Simulation summary

[r²SCAN+rVV10] a-SiO2 (4.1 F/nm²), etch step (*O)2SiF2 + NF3(g) → (*O)SiF3 + *ONF2 (NF3 breaking the Si-O back bond), at the Si atom initially bonded to two F (1.56, 1.58 Å) and two O (1.60, 1.61 Å), 1.61 Å bond cleaved, 1.45 nm² surface cell (remark: one patch of a glass that a learned potential made; one site of one small amorphous model; the surface is metastable, as it has a lower form; charges from the smooth valence density): total Bader charge of the gas-derived atoms at the transition state = -0.35 e, summed Bader partial charge of the atoms supplied by the gas (after reaction, before product desorption) = -0.70 e
[HSE06 ΔSCF on r²SCAN+rVV10 geometries] amorphous HfO2 with a surface OH density of 6.7 nm⁻², surface Hf atom (bonded to 6 O, and to Cl of the adsorbate; 3.1 Å below the adsorbate-free surface's top heavy atom) beside intact adsorbed GeCl4, areal coverage of 0.84 per square nanometer (remark: its lab check passed, but had no case like this; one small patch, and a learned potential made the glass; at best metastable, as a reacted form is lower; less sure for a transition metal in a compound): Hf 4f7/2 core-level shift with respect to the substrate line = 0.59 eV